DFT results

We ran r2SCAN on Na2Rh12Sb7 in P-6 and found that its mass per unit volume is 9.42 g cm⁻³, its energy relative to competing phases is -3 meV per atom, its cohesion energy is 4.51 eV atom⁻¹ and its DOS(EF) is 0.41 per eV per atom.